Simulation summary

Crystal & Space group & Theory & Principal component of the electric field gradient at the nickel site [×10²¹ V/m²] & Nickel electric field gradient (EFG) asymmetry parameter & Ni NQCC (absolute value) [MHz] & Highest nuclear quadrupole resonance frequency of nickel [MHz] \\
\hline
Ni$_2$Ru$_3$Ir$_6$ intermetallic & P$\bar{1}$ & r2SCAN & 1.35 & 0.61 & 5.28 & 2.80 \\